DFT (r2SCAN) gives Fe3H2 (P-31c, trigonal) a volume of 7.9 Å³/atom.
DFT (r2SCAN) gives β-calcium borohydride (P4_2/m, tetragonal) a volume of 8.9 Å³/atom.
DFT (r2SCAN) predicts that Cu5O4Ru (P-1, triclinic) has a volume of 11.3 Å³/atom.
HSEsol gives CsNa3TiS4 (P-43m) a volume of 33.1 Å³/atom.